| compound | system | functional | remark | result |
|---|---|---|---|---|
| α-cristobalite SiO2(101) surface with a single-silanol density of 4.9 nm⁻² | reaction O-H* + MoCl5 → O-MoCl4* + HCl at a full inhibitor layer of (dimethylamino)trimethylsilane (bound by SiMe3(NMe2) + H* → SiC3H9* + C2H7N; 2.5 per nm²), less one molecule per cell,, A = 1.63 nm², P = 10 Pa | transition-state theory on optB88-vdW//r2SCAN+rVV10 | not checked against measurements; an unconfirmed saddle; with estimated vibrations | Arrhenius activation energy of the reaction from the adsorbed state (400 °C) 0.48 eV; log10 of the rate constant of the reaction from the adsorbed state in s⁻¹ (400 °C) 7.2; log10 of the reverse rate constant in s⁻¹ (400 °C) 10.8; log10 of the reaction probability per collision (400 °C) -3.2 |
| clean NiAl(110) | reaction HfCl4 → HfCl3* + Cl* at a full inhibitor layer of butanethiol (bound by BuSH → C4H9S* + ½ H2; 6.5 per nm²), less one molecule per cell,, lateral cell area: 0.92 nm² | optB88-vdW//r2SCAN+rVV10 | not checked against measurements; the reference layer relaxed to a lower form | transition-state energy (relative to the separated reactants) 1.16 eV; activation barrier (from the adsorbed state) 1.70 eV; shift of the transition-state energy by the inhibitor (inhibited less uninhibited surface, each at its best site) 2.15 eV; reaction energy (from the separated reactants to the adsorbed products) -0.08 eV |